According to RPBE on r2SCAN geometries, In substituting for Ti in amorphous TiN (mean over sites) (remark: not checked against measurements; a learned potential made the glass; sites were chosen for an easy hop of the host's atom) has a binding energy to a neighbouring Ti vacancy (positive if they attract) of 0.20 eV. At the r2SCAN on r2SCAN+rVV10 geometries level, reacted CO (turned into CH2NO (with NH2 from the slab, on Si)) on NH2/H-terminated Si(100)-(2×1) (one of each per dimer, all NH2 on the same side of the dimer row) (coverage 0.85 per nm²) (remark: other products may be lower) shows a shift of the vacuum level by the adsorbate (relative to the adsorbate-free surface) of 0.17 eV. At the LDA level, an SnS-type monolayer of SnS (relaxed from a polar start) (remark: not checked against measurements) shows a valence band maximum relative to the vacuum above of -4.612 eV and a conduction band minimum relative to the vacuum above of -3.438 eV. At the GGA-PBEsol level, In/Nb co-doped tetragonal HfO2 (P42/nmc) with 3.12% In and 3.12% Nb on the cation sites (stress-free, one quasi-random Hf30InNbO64 cell) (remark: not checked against measurements) shows a mean optical permittivity of 5.22. According to ωB97M-V/SMD//B3LYP-D4, Si nitride Si-N bond cleavage by HF2⁻ (Si(OH)3-NHSi(OH)3 cluster, aqueous phase) (3 further explicit waters, etchant at 1 mol/L, associative path) (remark: this method missed its lab check; ωB97M-V's Si-N barriers are far below those from measured etch rates) has a Gibbs energy barrier at 25 °C (largest rise from the reactants or any minimum reached first) of 44.6 kJ/mol, a log10 of the Eyring rate per bond in s⁻¹ (25 °C, 1 mol/L of etchant) of 5.0 and a log10 of the second-order Eyring rate constant per bond in L mol⁻¹ s⁻¹ (25 °C, dilute limit) of 5.0. According to RPBE//rev-vdW-DF2, the decomposition of surface-bound O2 to 2 surface-bound oxygen atoms on Rh(211) already carrying 16.9 O per nm² (1.07 nm² cell) (remark: the layer has a lower arrangement that the search missed; the surface itself rearranges; may include a further rebuilding of the surface; the layer is metastable; any barrier to entering the layer is left out) has an energy of the transition state relative to the gas-phase reactant of 0.35 eV. At the PBE0-D3(BJ)//ωB97X-D3(BJ) level, the gas-phase dissociation ZrCl3(OAc) → ZrCl2(OAc) + Cl (remark: not checked against measurements) shows a bond dissociation energy at 0 K of 4.67 eV. At the r2SCAN-D4//ωB97X-D3(BJ) level, the gas-phase dissociative electron attachment e⁻ + ZnMe(SiCl3) → Zn(SiCl3) + CH3⁻ (remark: not checked against measurements) shows a thermochemical threshold energy at 0 K of 2.95 eV. According to HSE06 (partly with r2SCAN force constants) + T-matrix and Boltzmann transport, a Mn substitutional on Al (MnAl) in α-Al2O3 (charge -1, 5 unpaired electrons, no free-carrier scattering, 1e20 defects/cm³, averaged over directions) (remark: the same calculation in r2SCAN missed its lab check on dopants that give free carriers; the defect's scattering is probably a little low; leaves out scattering by the defect's spin or reorientation) has a lattice thermal conductivity at 300 K (free paths limited by boundaries to 20 nm) of 11.1 W/(m K), a lattice thermal conductivity at 300 K (free paths limited by boundaries to 100 nm) of 17.6 W/(m K) and a lattice thermal conductivity at 300 K (free paths limited by boundaries to 1000 nm) of 25.8 W/(m K). According to transition-state theory on ωB97M-V//r2SCAN+rVV10 with a CCSD(T) cluster correction, the reaction O-GaMe2* → O-Ga(CH2)* + CH4 (hydrogen transfer between ligands; following O-H* + GaMe3 → O-GaMe2* + CH4; the grafted Ga is bonded to one O and one OH of the surface) on α-cristobalite SiO2(101) with 4.9 single silanols per nm² (1.63 nm² cell) (remark: not checked against measurements; a lower path may exist) has a log10 of the rate constant of crossing the barrier in s⁻¹ (100 °C) of -38.6, a log10 of the rate constant of crossing the barrier in s⁻¹ (200 °C) of -27.6, a log10 of the rate constant of crossing the barrier in s⁻¹ (300 °C) of -20.4 and a log10 of the rate constant of crossing the barrier in s⁻¹ (400 °C) of -15.4. At the HSE06 (relaxed in HSE06) level, oxygen vacancy in amorphous indium–zinc oxide (In:Zn atomic ratio 1:3) (153-atom sample no. 6, Fermi level at the conduction band minimum, against ½O2) (remark: a learned potential made the glass; not checked against measurements) shows a formation energy at the most stable site (charge +2) of 1.52 eV and a formation energy at the most stable site (charge 0) of 2.59 eV. According to dielectric-dependent range-separated hybrid r2SCAN, an adatom of H on free-standing monolayer WSe2 (2H) under 2% biaxial tension (remark: the same atoms are lower as another defect; such values missed their lab check) has a transition level above valence band (+1/0) of 1.24 eV, a transition level below conduction band (+1/0) of 1.05 eV, a transition level relative to the vacuum level (+1/0) of -4.61 eV, a transition level above valence band (0/-1) of 2.02 eV, a transition level below conduction band (0/-1) of 0.26 eV and a transition level relative to the vacuum level (0/-1) of -3.82 eV.